Within LDA, zinc-blende AlAs in F-43m is found to have a Voigt–Reuss–Hill shear modulus of 40.98 GPa, an E_VRH of 103.7 GPa, an elastic stiffness c11 of 110.6 GPa, an elastic stiffness c12 of 55.45 GPa, an elastic stiffness c44 of 53.46 GPa and a Poisson's ratio (Voigt–Reuss–Hill average) of 0.266. Experiment gives AlAs (F-43m) a shear modulus of 42.4 GPa, a Young's modulus of 116 GPa, a C11 of 119.3 GPa (zinc blende, 300 K), a C12 of 57 GPa (zincblende, 298 K), a C44 of 59.4 GPa (cubic, 298 K) and a Poisson's ratio of 0.27.
Within PET-OMat-S (machine-learned potential), a neutral S vacancy defect in ordered Cd0.5Zn0.5S0.5Se0.5 in Pmm2 (32-atom cell, chemical potentials of the pure elements) is found to have an E_form of 2.6 eV.
Within GGA-PBE, Ga2AlAs2Sb(100) in I-4m2 (6.3 Å thick) is found to have an ionization energy of 4.8 eV.
A neutral Ga-on-Te antisite (site 2 of 3) in monoclinic GaTe in C2/m (36-atom cell) was studied in PBE+D3(BJ), where its average nearest-neighbor outward relaxation at the defect site equals -0.068 Å and its largest displacement of a host atom equals 0.284 Å.